First-principles data

When ilmenite-type LiAsO3 is calculated with G0W0 from r²SCAN, with spin-orbit coupling where it matters, averaged at 300 K, over all directions, the average hole effective mass (G0W0) is 4.50 m₀.
We ran G0W0 from r²SCAN, with spin-orbit coupling where it matters, averaged at 300 K, over all directions on tetragonal Ga2GeTe in I-42d (start: r²SCAN, carriers: holes) and found that its average hole effective mass (G0W0) is 0.32 m₀.
When Y2MoO6 in Ccce (start: r²SCAN, carriers: holes) is calculated with G0W0 from r²SCAN, with spin-orbit coupling where it matters, averaged at 300 K, over all directions, the average hole effective mass (G0W0) is 1.97 m₀.
We ran G0W0 from r²SCAN, with spin-orbit coupling where it matters, averaged at 300 K, over all directions on rhombohedral InZnSbTe in R3m (start: r²SCAN, carriers: holes) and found that its average hole effective mass (G0W0) is 0.18 m₀.
When 2H-SiC in P6_3mc is calculated with G0W0 from r²SCAN, with spin-orbit coupling where it matters, averaged at 300 K, over all directions, the average hole effective mass (G0W0) is 1.18 m₀. In the lab, SiC (α, P63mc) shows a hole mass of 1 m_e (weighted average).
When orthorhombic Ga2SbAs in Pmn2_1 (start: r²SCAN, carriers: holes) is calculated with G0W0 from r²SCAN, with spin-orbit coupling where it matters, averaged at 300 K, over all directions, the average hole effective mass (G0W0) is 0.20 m₀.
We ran G0W0 from r²SCAN, with spin-orbit coupling where it matters, averaged at 300 K, over all directions on rhombohedral ScAuS2 in R-3m and found that its average hole effective mass (G0W0) is 0.61 m₀.
We ran G0W0 from r²SCAN, with spin-orbit coupling where it matters, averaged at 300 K, over all directions on rhombohedral AlScO3 in R-3 and found that its average hole effective mass (G0W0) is 3.02 m₀.
We ran G0W0 from r²SCAN, with spin-orbit coupling where it matters, averaged at 300 K, over all directions on ThZr3O8 in P-42m and found that its average hole effective mass (G0W0) is 1.83 m₀.